DFT results

Within DFT-PBEsol, HfNbCN (11-20) [R3m, #160] (4.8 Å thick film) is found to have a density of states within about 0.2 eV of the Fermi level of 0.438 states/eV per atom.
Within DFT-PBEsol, half-Heusler TiNiSi (110) (9.8 Å thick film) is found to have a surface energy of 2.62 J/m2.
Hf2V2CN3 [C2/m, #12] was studied in PET-OMAD-S (machine-learned potential), where its formation energy equals -1.30 eV/atom.
Ti3CN2 (10-10) [P-3m1, #164] (5.2 Å thick film) was studied in SevenNet-0 (machine-learned potential), where its surface energy equals 2.69 J/m2.
BaSrPb2 [Pm, #6] was studied in DFT-PBE, where its density equals 6.637 g/cm³, its mean distance to the nearest neighbour equals 3.371 Å, its mean distance from Ba to its 9 nearest neighbours equals 3.787 Å and its mean distance from Sr to its 9 nearest neighbours equals 3.767 Å.
Ge3Si [R-3m, #166] was studied in DFT-PBE, where its lattice constant a equals 4.016 Å and its lattice constant c equals 39.32 Å.
Ba2TiSnO6 [Fm-3m, #225] was studied in DFT (r2SCAN), where its elastic Debye temperature equals 563.1 K.
The (100) surface of orthorhombic MgGeN2 [Pna21] (5.5 Å film) was studied in PBE+D3, where its ionization potential equals 4.90 eV.